First-principles data

[r2SCAN] tetragonal Ti2CoCu (space group P4/mmm): plasma frequency ωp = 4.04 eV, Fermi velocity vF (rms) = 4.26 ×10⁵ m/s, λ × ρ0 = 13.4 ×10⁻¹⁶ Ω m², smallest intraband plasma frequency = 3.86 eV, maximum plasma energy ħω_p = 4.37 eV, resistivity–mean free path product along the best axis = 11.1 ×10⁻¹⁶ Ω m²
[r2SCAN] La2Nb2O5Se2 (space group I4/mmm): plasma frequency ωp = 2.51 eV, Fermi velocity vF (rms) = 4.80 ×10⁵ m/s, λ × ρ0 = 38.0 ×10⁻¹⁶ Ω m², smallest intraband plasma frequency = 0.20 eV, maximum plasma energy ħω_p = 3.07 eV, resistivity–mean free path product along the best axis = 25.4 ×10⁻¹⁶ Ω m²
[r2SCAN] hexagonal HfMnSi (space group P-62m): plasma frequency ωp = 2.16 eV, Fermi velocity vF (rms) = 2.82 ×10⁵ m/s, λ × ρ0 = 34.3 ×10⁻¹⁶ Ω m², smallest intraband plasma frequency = 1.54 eV, maximum plasma energy ħω_p = 3.04 eV, resistivity–mean free path product along the best axis = 18.6 ×10⁻¹⁶ Ω m²
[r2SCAN] tetragonal Zr4VFe5 (space group P4/mmm): plasma frequency ωp = 3.67 eV, Fermi velocity vF (rms) = 3.74 ×10⁵ m/s, λ × ρ0 = 15.4 ×10⁻¹⁶ Ω m², smallest intraband plasma frequency = 2.08 eV, maximum plasma energy ħω_p = 4.24 eV, resistivity–mean free path product along the best axis = 11.6 ×10⁻¹⁶ Ω m²
[r2SCAN] cubic V6PtAu (space group Pm-3): plasma frequency ωp = 2.50 eV, Fermi velocity vF (rms) = 1.99 ×10⁵ m/s, λ × ρ0 = 17.3 ×10⁻¹⁶ Ω m²
[r2SCAN] orthorhombic LaYRh2Ge4 (space group Immm): plasma frequency ωp = 2.95 eV, Fermi velocity vF (rms) = 4.58 ×10⁵ m/s, λ × ρ0 = 28.0 ×10⁻¹⁶ Ω m², smallest intraband plasma frequency = 1.62 eV, maximum plasma energy ħω_p = 4.55 eV, resistivity–mean free path product along the best axis = 12.6 ×10⁻¹⁶ Ω m²
[r2SCAN] orthorhombic Ba2Au3Ga (space group Pmm2): plasma frequency ωp = 3.77 eV, Fermi velocity vF (rms) = 5.34 ×10⁵ m/s, λ × ρ0 = 20.0 ×10⁻¹⁶ Ω m², smallest intraband plasma frequency = 3.25 eV, maximum plasma energy ħω_p = 4.29 eV, resistivity–mean free path product along the best axis = 16.1 ×10⁻¹⁶ Ω m²
[r2SCAN] hexagonal HfZrCu2Ga2 (space group P-6m2): plasma frequency ωp = 2.71 eV, Fermi velocity vF (rms) = 4.63 ×10⁵ m/s, λ × ρ0 = 33.4 ×10⁻¹⁶ Ω m², smallest intraband plasma frequency = 2.03 eV, maximum plasma energy ħω_p = 3.00 eV, resistivity–mean free path product along the best axis = 28.4 ×10⁻¹⁶ Ω m²